Relaxed structures from a DFT study of F on O's site next to La on Hf's site in HfO2 (Pca21); on the O site with 3 Hf at a mean 2.10 Å

They can include metastable forms, forms that only their symmetry keeps from distorting, and reference structures, such as a clean host or a free molecule. Many lattices were held, and may come from another functional. Learned potentials proposed many of the starting structures, and made any amorphous part.

A supercell with the defect (1 F, 47 Hf, 1 La and 95 O atoms, charge +1, net moment 1 μB), relaxed in HSE06:
144
Lattice="-5.2461 -10.0602 5.0588 -5.2461 5.0301 -10.1176 5.2461 -5.0301 -10.1176" pbc="T T T"
Hf -0.164 -1.167 -17.704
O -1.383 0.21 -16.454
O -1.375 -4.809 -16.425
O -0.658 -2.128 -15.869
Hf -2.471 -6.18 -15.162
Hf 0.181 -3.848 -15.171
Hf -2.423 -1.145 -15.192
O -1.193 -4.845 -13.892
O -3.9 -0.244 -13.91
O -1.239 0.2 -13.909
O -3.8 -5.172 -13.838
O -4.535 -7.887 -13.356
O -1.966 -2.187 -13.372
O -1.915 -7.194 -13.34
O 0.693 -2.866 -13.349
F -4.509 -2.804 -13.063
Hf 2.452 -3.867 -12.663
Hf -0.199 -1.178 -12.65
Hf -2.797 -8.887 -12.649
Hf -5.422 -6.222 -12.613
Hf -0.163 -6.21 -12.635
Hf -2.692 -3.91 -12.567
Hf -2.807 1.17 -12.635
O -4.016 -10.246 -11.393
O -1.403 -9.868 -11.387
O -4.024 -5.214 -11.355
O 1.226 -5.217 -11.397
O -1.383 -4.866 -11.359
O 3.854 -4.833 -11.399
O -4.052 -0.167 -11.365
O -1.438 0.18 -11.381
O 1.913 -2.871 -10.852
O -0.726 -2.184 -10.856
O -3.332 -7.901 -10.823
O -5.951 -7.193 -10.815
O -0.7 -7.188 -10.8
O -3.307 -2.885 -10.773
O -5.965 -2.146 -10.834
O -3.321 2.17 -10.825
Hf -2.448 -11.242 -10.121
Hf -5.076 -8.897 -10.123
Hf 0.159 -8.902 -10.109
Hf -2.468 -6.23 -10.089
Hf 2.827 -6.199 -10.133
Hf -5.087 -3.849 -10.108
Hf 0.189 -3.839 -10.135
Hf -2.462 -1.171 -10.102
Hf -5.064 1.205 -10.072
O -3.865 -10.27 -8.87
O -1.231 -9.877 -8.869
O 1.413 -5.218 -8.891
O 4.033 -4.851 -8.863
O -1.234 -4.805 -8.863
O -1.214 0.191 -8.855
O -3.856 -5.221 -8.836
O -6.468 -4.837 -8.836
O -3.839 -0.187 -8.844
O -6.461 0.185 -8.846
O -1.911 -12.255 -8.339
O -4.552 -7.892 -8.312
O 0.678 -7.906 -8.251
O -7.178 -7.196 -8.285
O -1.909 -7.201 -8.301
O 3.353 -7.208 -8.34
O -4.551 -2.857 -8.286
O 0.709 -2.863 -8.326
O -7.167 -2.166 -8.295
O -1.924 -2.157 -8.293
O -4.526 2.17 -8.291
Hf -0.126 -6.144 -7.721
Hf -0.179 -11.253 -7.585
Hf -2.835 -8.909 -7.626
Hf 2.471 -8.893 -7.587
Hf -5.435 -6.206 -7.585
Hf -8.045 -3.856 -7.567
Hf 2.456 -3.865 -7.586
Hf -2.844 -3.827 -7.606
Hf -5.427 -1.154 -7.568
Hf -0.175 -1.182 -7.585
Hf -2.784 1.166 -7.575
O 1.308 -10.346 -6.385
O -1.531 -9.99 -6.404
O 1.227 -5.175 -6.369
O -4.092 -10.237 -6.335
O -9.273 -5.223 -6.326
O -4.048 -5.216 -6.31
O -6.651 -4.841 -6.318
O -1.405 -4.831 -6.287
O -4.015 -0.198 -6.322
O -1.393 0.176 -6.327
O 2.012 -7.801 -5.861
O -0.698 -12.23 -5.763
O -3.259 -7.913 -5.774
O -5.933 -7.199 -5.774
O -0.747 -6.733 -5.816
O -3.327 -2.882 -5.772
O 1.921 -2.861 -5.756
O -5.96 -2.15 -5.769
O -0.713 -2.198 -5.782
O -3.315 2.154 -5.774
O -8.553 -2.887 -5.74
Hf 0.18 -13.913 -5.051
Hf -5.082 -8.896 -5.056
La 0.035 -8.784 -5.103
Hf -7.694 -6.201 -5.051
Hf -5.111 -3.836 -5.057
Hf -2.45 -1.173 -5.057
Hf -2.482 -11.27 -5.036
Hf -2.594 -6.171 -4.998
Hf 0.191 -3.86 -5.046
O -3.879 -10.26 -3.798
O -9.087 -5.228 -3.796
O -3.888 -5.191 -3.759
O -6.475 -4.837 -3.794
O -1.299 -4.783 -3.768
O -3.834 -0.187 -3.807
O -1.21 0.182 -3.81
O -1.324 -9.973 -3.701
O -4.482 -7.848 -3.285
O -1.8 -7.267 -3.331
O -7.15 -7.208 -3.25
O -4.55 -2.848 -3.254
O -1.909 -12.279 -3.242
O 0.695 -2.882 -3.237
O -1.933 -2.137 -3.227
Hf -2.804 -8.917 -2.524
Hf -5.433 -6.2 -2.517
Hf -0.269 -6.046 -2.456
Hf -2.833 -3.806 -2.508
Hf -0.167 -1.165 -2.532
O -4.022 -10.253 -1.27
O -4.037 -5.213 -1.264
O -1.397 -9.852 -1.228
O -1.43 -4.821 -1.247
O -3.33 -7.886 -0.73
O -5.95 -7.209 -0.731
O -3.342 -2.849 -0.701
O -0.697 -2.17 -0.731
Hf -2.448 -11.228 0.019
Hf -5.071 -8.889 0.005
Hf -2.476 -6.213 0.035
O -3.855 -5.201 1.243
O -3.842 -10.252 1.265
O -4.532 -7.896 1.807
